Computed values

| compound | symmetry | system | theory | remark | electron work function [eV] |
|---|---|---|---|---|---|
| Li3O4Os(010) surface | C2/m, #12 | 4.3-Å-thick slab | N12 | not the ground state | 4.29 |
| Fe2Co3Ni2 | R3m | (11-20) surface, 3.7 Å film | DFT-r2SCAN | - | 4.07 |
| Cu4Y3Zn2(010) surface | C2/m, #12 | 4.3-Å-thick slab | DFT-r2SCAN | - | 2.76 |
| BiCa(110) surface | P4/mmm, #123 | 13.1-Å-thick slab | DFT-PBEsol | - | 3.58 |